compound & space group & case & theory & remark & result \\
\hline
V2Cu & Fmmm & - & r2SCAN & - & unit-cell parameter a 3.178 Å; b-axis length 3.836 Å; cell parameter along the c axis 12.45 Å; mass density 7.237 g cm⁻³; average nearest-neighbor distance 2.491 Å; average distance from V to its 14 nearest neighbors 2.719 Å \\
orthorhombic InGaAlN₃ & Pmm2 & - & r2SCAN & - & unit-cell parameter a 3.256 Å; b-axis length 3.257 Å; cell parameter along the c axis 13.95 Å; mass density 5.689 g cm⁻³; average nearest-neighbor distance 1.966 Å; average distance from N to its 4 nearest neighbors 2.005 Å \\
trigonal WTi₂SiC₄ & P3m1 & Ta(W), 1 in every 4 substituted & r2SCAN & - & unit-cell parameter a 3.255 Å; cell parameter along the c axis 10.81 Å; average distance from the dopant site to its 4 nearest neighbors 2.089 Å; relative change in mean atomic volume 0.599 % \\
ZrVN2 & I41/amd & Cr substituting for V, 1 in 8 & r2SCAN & not the ground state & unit-cell parameter a 4.445 Å; cell parameter along the c axis 8.782 Å; average distance from the dopant site to its 6 nearest neighbors 2.160 Å; relative change in mean atomic volume -0.119 % \\